NiPrH3 in Cmcm, compare: mixture / LDA (remark: 4f moments left out) / largest moment on an atom in LDA: 0.24 μB